Simulation summary

NiAl [No. 221], Hf at the Ni position (Hf_{Ni}), rich limits from the elemental reference phases or the onset of spontaneous vacancy formation, neglecting secondary compound phases / optB86b-vdW on r²SCAN geometries (remark: not checked against measurements) / solution energy of Hf under Ni-rich conditions, relative to bulk Hf: 2.73 eV / solution energy of Hf under Al-rich conditions, relative to bulk Hf: 1.67 eV
bixbyite In2O3 [Ia-3], N on O's site next to W on In's site, charge +2, on the In site with 6 O at 2.13 to 2.23 Å, atom: W with 1 N at 1.80 Å and 5 O at 1.91 to 2.30 Å, part of the defect / HSE06 ΔSCF on r²SCAN geometries (remark: such values missed their lab check, which had only other elements) / W 4f core-level binding energy shift relative to substitutional W on the In site in charge state +3: -1.35 eV
the second transition state in the aqueous cleavage of the Si-Si bond of SiH(SiH3)2-SiH3 (a cluster model of silicon) by OH⁻, 3 further explicit waters, etchant at 1 mol/L, associative path; at this point: Si-Si breaks / ωB97M-V/SMD//B3LYP-D4 / Wiberg bond index of the Si–Si bond to the leaving group: 0.49 / q_IAO(central Si): 0.56 e / net atomic charge of the leaving Si from IAO population analysis: -0.04 e
bare Mo(110), O atom (bonded to C, and to 2 Mo of the surface) of intact adsorbed butanal, coverage 0.89 per nm² / r²SCAN+rVV10 / d_O-C: 1.42 Å / shortest adsorbate–surface O–Mo distance: 2.08 Å / longest O–Mo bond length to the surface: 2.25 Å / z − z(top heavy atom of the adsorbate-free surface): 1.7 Å
bare Ru(10-10), reaction SiMe3(NMe2) → C5H14NSi* + H* (by C-H scission; SiMe3(NMe2) = (dimethylamino)trimethylsilane), 0.92 nm² cell / r²SCAN+rVV10 (remark: not checked against measurements; r2SCAN+rVV10's magnetism here may be an artefact) / reaction energy from the separated reactants to the adsorbed products, with the surface annealed: -2.36 eV
perovskite-phase SrTiO3 with Zr occupying 1 of the Ti sites in 4 formula units, (001)-oriented film under -2% biaxial strain, space group P4 / DFT (PBEsol) (remark: not checked against measurements; for one orientation of the dopants) / computed VBM–CBM gap: 2.14 eV
gas-phase dissociative electron attachment e⁻ + MeCpH → C5H5 (SMILES [C]1=CC=CC1) + CH3⁻, parent molecule: 1-methylcyclopentadiene / ωB97M-V//ωB97X-D3(BJ) (remark: not checked against measurements) / 0 K thermochemical limit for the reaction: 4.58 eV
gas-phase dissociative electron attachment e⁻ + Ir(MeCp)(C2H4) → Ir(C2H4) + MeCp⁻ / PBE0-D3(BJ)//ωB97X-D3(BJ) (remark: not checked against measurements) / 0 K thermochemical limit for the reaction: 2.38 eV
rs-AlN doped with 2.08 cation% Zn and 2.08 anion% O, σ = 0, single SQS configuration, Al47ZnN47O / r²SCAN+rVV10 (remark: this method missed its lab check) / relative energy with respect to the wurtzite phase: 309.9 meV per formula unit
dangling bond on an N atom bonded to three Ga, near Si3N4/polar-Al0.25Ga0.75N interfaces, 0.9 Å into the Al0.25Ga0.75N from interface 2, the N face, (000-1), of Al0.25Ga0.75N against Si3N4, total charge 0, reaction: N• + H2 → N-H + H / r²SCAN+rVV10 (remark: one path at one site in one model; the released atom ends up bonded, not free; the start is hardly a minimum; not checked against measurements) / E_a (forward): 0.01 eV / reaction energy: -1.05 eV
amorphous phase of In-Ga-Zn-O with 1:2:1 cation stoichiometry, O atom (bonded to 2 Ga and 1 Zn; 3.04 Å from the defect) at an O vacancy holding one H (charge -1; as H on metal; the missing O was bonded to 3 Ga; nearest metals In at 1.6 Å, Zn at 1.7 Å, In at 2.6 Å, Ga at 2.7 Å and Zn at 3.9 Å) / r2SCAN meta-GGA (remark: such values missed their lab check; a learned potential made the glass; metals trap two of the electrons, and in HSE06 such forms are almost never as stable as charge +1) / ¹⁷O quadrupolar coupling constant C_Q: 5.59 MHz / quadrupolar asymmetry: 0.26
electron-induced heterolytic cleavage SnCl3I → SnCl3⁺ + I⁻ in the gas phase / r²SCAN-D4//ωB97X-D3(BJ) (remark: not checked against measurements) / 0 K thermochemical limit for the reaction: 8.11 eV
gaseous RuCl4⁻, quartet, anion of: ruthenium tetrachloride / B2GP-PLYP-D3(BJ)//ωB97X-D3(BJ) / relative electronic energy of the sextet (quartet = 0): 0.21 eV / change in electronic energy from quartet to doublet: 0.49 eV
hydrogen interstitial defect in amorphous In-Ga-Zn oxide of metal composition In:Ga:Zn = 1:1:2, 162-atom cell, configuration 8 / HSE06 (relaxed in HSE06) (remark: a learned potential made the glass; the activation energy is too high, to judge by measurements) / activation energy for long-range migration out of the deepest trap site, charge +1: 1.13 eV
gas-phase reaction Al(CH3CH(CH2)CH3)2(CH2CHCH2) → AlH(CH3CH(CH2)CH3)(CH2CHCH2) + CH3C(CH2)CH3 / transition-state theory on ωB97M(2)//PBE0-D3(BJ) with Lindemann falloff (remark: the same calculation in ωB97M-V missed its lab check on main-group rates; a bond opens before this saddle, over an unknown barrier) / decadic logarithm of the maximum rate coefficient in s⁻¹ at 300 °C in 100 Pa of N2: 2.8
ordered Hf0.5Zr0.5O2 [No. 4], P at the O position (P_{O}), ordered alloy, lattice site 2a, coordination shell Zr ×2, Hf ×1, O ×1 at avg. 2.21 Å / HSE06 hybrid DFT (remark: the host's gap may be too narrow; not checked against measurements) / transition level (+3/+1) above E_v: 2.84 eV / transition level (+3/+1) below E_c: 2.90 eV / transition level (+1/-1) above E_v: 3.32 eV / transition level (+1/-1) below E_c: 2.42 eV
a proton bound to O at the 180° domain wall on (010) in polar orthorhombic (Pca21) HfO2, with the tetragonal pattern reversed and the polar layers in register, which is locally Pbca, charge +1, defect at (0.25, 0.25, 0.25) of the non-polar parent's cell, 4-fold O site, one defect per 53 Å² of wall / PBEsol on r²SCAN+rVV10 geometries (remark: not checked against measurements; the proton changes its anion as the wall passes; uncorrected for its images' field, which can attract the wall) / magnitude of ΔE between the domains on either side of the wall: 0.001 eV
gas-phase reaction HfCl4 → HfCl3 + Cl / a collision-limit estimate on ωB97M-V//PBE0-D3(BJ) with Lindemann falloff (remark: not checked against measurements) / decadic logarithm of the maximum rate coefficient in s⁻¹ at 300 °C in 100 Pa of N2: -28.7
Nb [No. 229], S at an interstitial site (S_{i}) / LAK + defect scattering theory / residual resistivity per atomic percent in the dilute limit: 8.70 μΩ cm per at.%
formation of P(O)(OH)2(OGeH2SiH3) and SiH4 from H3PO4 and GeH2(SiH3)2 in aqueous solution, non-ionized species at 1 mol·L⁻¹ in pure water, solvent not modeled explicitly / ωB97M-V/C-PCM//B3LYP-D4 (remark: checked against only a few measurements) / reaction free energy at 25 °C: -14.7 kJ mol⁻¹
reaction Al(N(CH3)2)2(Cp)* → Al(N(CH3)2)2* + (Cp)* on Al-terminated θ-CuAl2(001) / optB88-vdW//rev-vdW-DF2 (remark: the same calculation in rev-vdW-DF2 missed its lab check) / activation energy from the adsorbed reactant: 0.65 eV / E_a,app (from the gas-phase reactant): -2.09 eV
gaseous Ru(CO)4(NCMe)⁺, doublet, cation of: (acetonitrile)tetracarbonylruthenium / ωB97X-D3(BJ) / net atomic charge of ruthenium in the Hirshfeld scheme: 0.33 e / lowest sum of C and O Hirshfeld charges within one carbonyl ligand: 0.08 e / maximum Hirshfeld partial charge among the CO ligands: 0.11 e / Hirshfeld charge on the acetonitrile ligand: 0.28 e / Hirshfeld atomic spin population of ruthenium: 0.67 / minimum Hirshfeld spin population of an individual coordinated CO: 0.06
reaction 3 Al(C2H5)3(g) + IrF6(g) → IrAl(s) + 2 AlF3(g) + 9 C2H4(g) + 9/2 H2(g) / r²SCAN+rVV10//rev-vdW-DF2 (remark: this method missed its lab check, putting depositions too far uphill) / electronic energy change of the reaction, ΔE: -6.62 eV / ΔG at 200 °C with each gas at 1 bar: -15.09 eV / ΔG at 300 °C with each gas at 1 bar: -16.58 eV / ΔG at 400 °C with each gas at 1 bar: -18.07 eV
adsorbed Al(N(CH3)2)F2 on the mixed Al–Co-terminated (110) facet of CoAl / detailed balance with unit sticking on rev-vdW-DF2 (remark: this method missed its lab check on binding energies) / log10 of the desorption rate constant in s⁻¹ at 200 °C: -4.7 / log10 of the desorption rate constant in s⁻¹ at 300 °C: -0.7 / log10 of the desorption rate constant in s⁻¹ at 400 °C: 2.0